* W2NiO7 (P2_1): r2SCAN+U+rVV10 (remark: the magnetic order is undecided) total magnetic moment per atom 0.20 Bohr magnetons per atom
* ZnHgF4 (Cmc2_1): DD-r2SCANH with spin-orbit coupling energy by which the lowest direct gap exceeds the band gap with the DD-r2SCANH functional 0.00 eV
* Cu2FeF6 (P1): r2SCAN+U max. atomic moment 4.04 Bohr magnetons, μ_0M_s 0.00 T, modulus of the electron spin polarization P(E_F) 0.00 %, energy gain of the FM state over the most stable alternative spin configuration -8 meV per magnetic atom
* Ca3Zn2S5 (Pnma): r²SCAN formation energy per atom -1.82 eV per atom
* BeZn4O5 (R-3m): r²SCAN mass per unit volume 5.79 g/cm³, E_hull (compound itself excluded from the hull) 251 meV per atom, atomisation energy per atom 4.04 eV per atom
* AgCuSb2Te2S2 (Pm): vdW-DF3-opt2 mass per unit volume 6.09 g/cm³, E_hull (compound itself excluded from the hull) 60 meV per atom
* RhFe2 (Pmma): r²SCAN formation energy per atom -0.20 eV per atom
* AlIr2Mn2 (I4/mmm): r²SCAN max. atomic moment 3.82 Bohr magnetons, μ_0M_s 0.00 T, modulus of the electron spin polarization P(E_F) 0.00 %, energy gain of the FM state over the most stable alternative spin configuration -347 meV per magnetic atom
* Y4AuTe3 (Cmmm): the RPA on the bulk modulus (on r2SCAN's orbitals) random phase approximation (RPA) bulk modulus B 57 GPa
* Mn4H3 (P-42m): r²SCAN formation energy per atom -0.04 eV per atom
* MoLa3As5 (P2_1/m): r2SCAN+rVV10 volume per atom 24.9 Å³/atom
* GaScSb2 (Pmm2): r2SCAN+rVV10 total magnetic moment per atom 0.00 Bohr magnetons per atom
* Rh4O3 (I41/amd): r²SCAN (remark: the magnetic order is undecided) max. atomic moment 0.10 Bohr magnetons, μ_0M_s 0.05 T, modulus of the electron spin polarization P(E_F) 10 %, energy gain of the FM state over the most stable alternative spin configuration 0.0 meV per magnetic atom
* CrAgIn8 (P4/nmm): r²SCAN mass per unit volume 7.51 g/cm³, atomisation energy per atom 2.54 eV per atom, N(E_F) 0.37 per eV per atom
* BeCuO2 (P-4m2): r2SCAN+U largest altermagnetic band splitting 0.90 eV, mean altermagnetic spin-splitting energy ⟨ΔE⟩ 0.395 eV, stabilization energy of the best altermagnetic state over the best non-altermagnetic state 0.4 meV per magnetic atom
* Co5Ge (R32): r²SCAN max. atomic moment 1.83 Bohr magnetons, μ_0M_s 1.45 T, modulus of the electron spin polarization P(E_F) 69 %, energy gain of the FM state over the most stable alternative spin configuration 73 meV per magnetic atom
* FeKSiO4 (Cc), start: r²SCAN: spin-polarised G₀W₀@r2SCAN energy separation from the CBM up to the lowest empty d state in one-shot GW on r2SCAN 0.00 eV
* CoFe3Sb4 (P2/m), double counting: fixed, kelvin: 600: r2SCAN+DMFT at 600 K with a fixed double counting magnetic-ion PDOS normalized to the total DOS at the poorer DMFT gap edge (0 when the gap is absent or determined by a wide band) 0.00 %
* TlCu3Ti2S5 (P-6m2), double counting: fixed, bands: pbesol, kelvin: 600: PBEsol+DMFT at 600 K with a fixed double counting magnetic-ion PDOS normalized to the total DOS at the poorer DMFT gap edge (0 when the gap is absent or determined by a wide band) 0.00 %
* Fe3H (P4/nmm), double counting: fixed, kelvin: 600: PBEsol+DMFT at 600 K with a fixed double counting, paramagnetic gap in the paramagnetic DMFT spectral function 0.0 eV, largest long-lived local moment along one axis in paramagnetic DMFT 1.90 Bohr magnetons, largest single-axis instantaneous local moment from dynamical mean-field theory 2.40 Bohr magnetons
* In2CuLiTe4 (P222_1): r2SCAN+rVV10 total magnetic moment per atom 0.00 Bohr magnetons per atom
* Fe2SBr2 (C2/m): r2SCAN+rVV10 mass per unit volume 4.58 g/cm³, E_hull (compound itself excluded from the hull) 41 meV per atom, atomisation energy per atom 3.77 eV per atom, N(E_F) 0.34 per eV per atom
* PaPt3B2 (Cmmm): r²SCAN formation energy per atom -0.40 eV per atom
* Ti5B4S3 (P-6m2): PBEsol calculated band gap E_g 0.00 eV
* InScSr3Sb4 (P2_12_12_1): r²SCAN calculated band gap E_g 1.31 eV
* NaNbO3 (Fd-3m): r²SCAN high-frequency dielectric constant ε_∞ (r2SCAN) 4.55
* ZrWS5 (Pmn21): r2SCAN+rVV10 volume per atom 19.9 Å³/atom
* CaCoC (P42/mmc): r²SCAN volume per atom 15.9 Å³/atom
* AcS2 (P2_1/c): r²SCAN mass per unit volume 6.28 g/cm³, E_hull (compound itself excluded from the hull) -57 meV per atom, atomisation energy per atom 5.30 eV per atom
* Ge2IrO6 (C2/c): r²SCAN formation energy per atom -1.32 eV per atom
* Y2NiRh3Ge4 (P-4m2): r²SCAN formation energy per atom -0.88 eV per atom
* TcNb2 (I4/mmm), (101) slab: r²SCAN work function 3.50 eV